Calculated properties

Q: What does r2SCAN0 give for SC16 GaAs (space group No. 205)?
A: The calculated maximum gap around the Fermi energy is 0.745 eV and the calculated energy gap between occupied and unoccupied states is 0.745 eV.
In experiments on GaAs (phase not stated), the band gap is 1.4 eV (n+ layer, rounded value).